r2SCAN+rVV10 gives trigonal IrHgTlCl<sub>6</sub> (P312) a 6s orbital population per Tl atom (occupied states) of 2.0, a barycentre of the filled part of the Tl 6s band referenced to the valence band edge E<sub>v</sub> of -3.70 eV, a 6p orbital population per Tl atom (occupied states) of 0.7, a 5d orbital population per Hg atom (occupied states) of 10, a barycentre of the filled part of the Hg 5d band referenced to the valence band edge E<sub>v</sub> of -6.08 eV and a 5d orbital population per Ir atom (occupied states) of 7.4.
r2SCAN+rVV10 predicts that RbNaZrS3 (C2/c) has a rubidium electric field gradient (V<sub>zz</sub>) of 2.80 ×10²¹ V/m², an electric field gradient asymmetry η at the rubidium nucleus of 0.64, an unsigned quadrupole coupling constant (QCC) of Rb of 9.05 MHz, a highest Rb NQR frequency of 4.82 MHz, a sodium electric field gradient (V<sub>zz</sub>) of -0.29 ×10²¹ V/m² and an electric field gradient asymmetry η at the sodium nucleus of 0.66.
DFT (r2SCAN) predicts that TmIr3B2 (P6/mmm) has an unscreened Drude plasma frequency ħω_p of 4.40 eV, a minimum Drude plasma frequency over polarization directions of 3.31 eV, a lowest plasmon frequency of 10.94 eV, a solar absorptance α<sub>s</sub> (opaque) of 44 %, a visible light transmission (VLT) through a 10 nm film of 23 % and a bandwidth of hyperbolic dispersion of 0.00 eV.
DFT (r2SCAN) predicts that rhombohedral AgCuPd<sub>2</sub>Mg<sub>4</sub> (R-3m) has a mean atomic volume of 16 A^3/atom.
DFT (r2SCAN) predicts that TiRhCuIn (F-43m) has a C<sub>11</sub> of 187 GPa, a C<sub>12</sub> of 149 GPa and a C<sub>44</sub> of 60.9 GPa.
DFT (r2SCAN) gives orthorhombic ZnLa<sub>6</sub>Si<sub>2</sub> (Immm) a formation energy per atom of -0.5 eV/atom.
DFT (r2SCAN) predicts that tetragonal ordered HfIn<sub>0.5</sub>Ga<sub>0.5</sub> (P4/mmm) has a mean atomic volume of 20 A^3/atom.
r2SCAN+rVV10 gives triclinic C<sub>24</sub>H<sub>28</sub>Co<sub>2</sub> (P-1) a B/G ratio of 1.69, a longitudinal elastic wave velocity (v<sub>l</sub>) of 3.55 km/s, a v<sub>t</sub> of 2.04 km/s, an average elastic wave velocity v<sub>m</sub> of 2.27 km/s, a Θ<sub>D</sub> of 329 K and a lower limit of lattice thermal conductivity of 1.0 W/(m K).
DFT (r2SCAN) gives cubic RhCo<sub>5</sub>S<sub>8</sub> (F-43m) a C<sub>11</sub> of 189 GPa, a C<sub>12</sub> of 76.3 GPa and a C<sub>44</sub> of 59.3 GPa.
DFT (r2SCAN) predicts that monoclinic Zn<sub>4</sub>Ag<sub>2</sub>Y<sub>3</sub> (C2/m) has a mean Bader atomic volume of yttrium of 16.5 Å3, a mean Bader atomic volume of silver of 26.0 Å3 and a mean Bader atomic volume of zinc of 21.2 Å3.
r2SCAN+rVV10 predicts that cubic Sc<sub>5</sub>MgSe<sub>8</sub> (F-43m) has a partial DOS of Sc 3d states at E<sub>F</sub> per eV and Sc atom of 1.00 and a partial DOS of Se 4p states at E<sub>F</sub> per eV and Se atom of 0.035.
DFT (r2SCAN) predicts that Sr4Zr3O10 (Pbca) has a C<sub>44</sub> of 74.2 GPa, a C<sub>55</sub> of 74.9 GPa and a C<sub>66</sub> of 89.2 GPa.
DFT (r2SCAN) predicts that monoclinic ZnY<sub>6</sub>Se<sub>2</sub>S<sub>3</sub> (C2/m) has a lightness in the CIE L*a*b* color space of 72, an a* (CIELAB colour) of -2, a yellowness (b*) of 13 and a C* (CIELAB color) of 13.
r2SCAN+rVV10 predicts that triclinic Si<sub>3</sub>CCl<sub>8</sub> (P-1) has a 3p orbital population per Si atom (occupied states) of 2.0, a 2p orbital population per C atom (occupied states) of 3.8, a barycentre of the filled part of the C 2p band referenced to the valence band edge E<sub>v</sub> of -2.82 eV, a 3p orbital population per Cl atom (occupied states) of 5.3 and a barycentre of the filled part of the Cl 3p band referenced to the valence band edge E<sub>v</sub> of -1.76 eV.
r2SCAN shifted to the HSE06 gap predicts that Ta4Rh5Sb5 (I-4) has a refractive index perpendicular to the c axis at 589 nm of 5.06 and a refractive index at 589 nm for light polarized along c of 5.00.
DFT (r2SCAN) predicts that rhombohedral Sn<sub>3</sub>NiCu<sub>2</sub>S<sub>8</sub> (R-3m) has a CBM effective mass of 0.74 m_0.
r2SCAN shifted to the HSE06 gap predicts that tetragonal PtLa<sub>2</sub>SrO<sub>5</sub> (P4/mbm) has a refractive index perpendicular to the c axis at 589 nm of 2.25 and a refractive index at 589 nm for light polarized along c of 2.28.
r2SCAN+rVV10 predicts that orthorhombic KN<sub>3</sub>H<sub>8</sub> (C222<sub>1</sub>) has a shear modulus of 9.9 GPa, a Young's modulus (Y) of 25.0 GPa, a transverse contraction ratio of 0.26, a density ρ of 1.39 g/cm^3, a B of 17.0 GPa and an elastic anisotropy index Aᵁ of 0.32.
DFT (r2SCAN) gives orthorhombic RuTmGe (Pnma) a C<sub>11</sub> of 213 GPa, a C<sub>12</sub> of 88.4 GPa, a C<sub>13</sub> of 91.0 GPa, a C<sub>22</sub> of 214 GPa, a C<sub>23</sub> of 138 GPa and a C<sub>33</sub> of 204 GPa.
r2SCAN+rVV10 gives monoclinic Bi<sub>2</sub>TlAu<sub>2</sub>Rb<sub>3</sub> (Pm) a formation energy per atom of -0.4 eV/atom.
DFT (r2SCAN) predicts that orthorhombic Ni<sub>5</sub>LaSi<sub>2</sub> (Immm) has a C<sub>11</sub> of 210 GPa, a C<sub>12</sub> of 100 GPa, a C<sub>13</sub> of 107 GPa, a C<sub>22</sub> of 300 GPa, a C<sub>23</sub> of 68.7 GPa and a C<sub>33</sub> of 245 GPa.
r2SCAN shifted to the HSE06 gap gives LiCaGdSe3 (C2/m) a long-wavelength refractive index of 2.45, a clamped-ion dielectric permittivity ε(∞) of 6.02, a refractive index at 589 nm of 2.66, a static electronic birefringence of 0.052, a 589 nm birefringence of 0.069 and an absorption threshold for vertical transitions at α = 1 μm⁻¹ of 2.46 eV.
r2SCAN+rVV10 gives orthorhombic KCaBr<sub>3</sub> (potassium calcium bromide) (Cmcm) a mean atomic volume of 31 A^3/atom.
r2SCAN+rVV10 gives In2GaBi (P21/m) a resistivity × MFP, worst axis of 13.1 ×10⁻¹⁶ Ω m².